Task: estimate the DFT-PBEsol result for FePtNi10 (C2/m) (-2.4% uniaxial strain along [010], other dimensions held).
Answer: total magnetic moment per atom 0.77 Bohr magnetons per atom

Task: estimate the r²SCAN+D3(BJ) result for PdNO2F6 (Cmmm) (at 1.5 GPa).
Answer: total magnetic moment per atom 0.10 Bohr magnetons per atom

Task: estimate the r²SCAN+rVV10 result for Co4MnFe3 (Im-3m).
Answer: total magnetic moment per atom 2.36 Bohr magnetons per atom

Task: estimate the DFT (LDA) result for manganese monotelluride (Cmc2_1) (-2.4% biaxial strain in the (100) plane).
Answer: total magnetic moment per atom 0.00 Bohr magnetons per atom

Task: estimate the DFT (LDA) result for Fe3IrN (Pm-3m).
Answer: total magnetic moment per atom 1.53 Bohr magnetons per atom

Q: What does DFT-PBEsol give for Fe5Ga (Cmmm)?
A: The total magnetic moment per atom is 1.78 Bohr magnetons per atom.

Task: estimate the SCAN result for OsHCl6 (C2/m) (at 2 GPa).
Answer: total magnetic moment per atom 0.00 Bohr magnetons per atom

Task: estimate the DFT-r2SCAN result for Fe2Ni3Au (P4/mmm) (remark: doubtful: it relaxed to a cell whose proportions differ from the given one's by over 8%).
Answer: total magnetic moment per atom 1.38 Bohr magnetons per atom

Q: What does WC give for Co2NiAl2 (R3m)?
A: The total magnetic moment per atom is 0.40 Bohr magnetons per atom.

Q: What does rSCAN give for K2MnCl4Br2 (I4/mmm)?
A: The total magnetic moment per atom is 0.33 Bohr magnetons per atom.

Task: estimate the DFT-HSE06 result for Sc3Ti3In2 (Amm2).
Answer: total magnetic moment per atom 0.84 Bohr magnetons per atom

Q: What does DFT-HSE06 give for cesium sodium iron chloride double perovskite (Fm-3m) (+1.5% shear strain between [001] and [110])?
A: The total magnetic moment per atom is 0.50 Bohr magnetons per atom.

Task: estimate the DFT (LDA) result for FeCoNi3 (Cm).
Answer: total magnetic moment per atom 1.21 Bohr magnetons per atom

Task: estimate the MVS result for TiAgF6 (P-1) (+1.5% biaxial strain in the (001) plane).
Answer: total magnetic moment per atom 0.12 Bohr magnetons per atom

Q: What does DFT (LDA) give for VTeSe (P2/m)?
A: The total magnetic moment per atom is 0.20 Bohr magnetons per atom.

Q: What does r²SCAN+rVV10 give for Cu2MnSbS4 (I-42m)?
A: The total magnetic moment per atom is 0.51 Bohr magnetons per atom.

Task: estimate the DFT-PBEsol result for D019 MoCo3.
Answer: total magnetic moment per atom 0.19 Bohr magnetons per atom

Task: estimate the vdW-DF-C09 result for NiNbVO6 (P1).
Answer: total magnetic moment per atom 0.22 Bohr magnetons per atom

Q: What does r²SCAN+rVV10 give for MgScCo2Ni2 (Imm2)?
A: The total magnetic moment per atom is 0.58 Bohr magnetons per atom.

Q: What does LAK give for BaMnWO6 (P312) (+1% uniaxial strain along [11-20])?
A: The total magnetic moment per atom is 0.33 Bohr magnetons per atom.

Task: estimate the MS-PBEl result for TiO3 (R-3c) (on the lattice of IrO3).
Answer: total magnetic moment per atom 0.50 Bohr magnetons per atom

Task: estimate the PBEsol+SOC result for MnFe2Co3 (P4/mmm) (-2.4% biaxial strain in the (110) plane).
Answer: total magnetic moment per atom 2.26 Bohr magnetons per atom

Task: estimate the DFT-PBEsol result for FeIr7 (Fm-3m) (at 15 GPa) (remark: not the ground state).
Answer: total magnetic moment per atom 0.18 Bohr magnetons per atom

Task: estimate the DFT-PBEsol result for ordered Fe2As0.5P0.5 (Imma) (remark: not the ground state; doubtful: it relaxed to a cell whose proportions differ from the given one's by over 8%).
Answer: total magnetic moment per atom 0.94 Bohr magnetons per atom